First-principles data

CoGa2 (space group Cmcm), (001) surface, 6.9 Å film | DFT (PBEsol) | calculated energy band gap 0.0 eV